When HfZrCu2Ga2 in P-6m2 (-1% uniaxial strain along [0001]) is calculated with DFT (PBEsol), the calculated energy band gap is 0.00 eV.
When Lu4CuIn3 in P4/mmm, No. 123 is calculated with r2SCAN meta-GGA, the calculated energy band gap is 0.00 eV.
When chalcopyrite CuGaS2 (under uniaxial strain of -1% in the [110] direction) is calculated with r2SCAN meta-GGA, the calculated energy band gap is 1.28 eV. As measured, unstrained CuGaS2 (chalcopyrite, I-42d) has a band gap of 2.53 eV (298 K, direct).
When Rb2TaSBr5 in I4mm, No. 107 is calculated with TPSS, the calculated energy band gap is 1.86 eV.
We ran HSE06+D3 on COS in R3m, No. 160 and found that its calculated energy band gap is 6.19 eV.
When Al2Ga3N3As2 in C2 (-3% biaxial strain in the (001) plane) is calculated with HSE06 hybrid DFT, the calculated energy band gap is 1.54 eV.
We ran HSE06 hybrid DFT on SnGeCSi5 in P222, No. 16 (under uniaxial strain of -1.5% in the [001] direction) and found that its calculated energy band gap is 0.00 eV.
We ran r2SCAN meta-GGA on CaPtGa6 in P4/mmm (+1% biaxial strain in the (001) plane, other dimensions held) and found that its calculated energy band gap is 0.00 eV.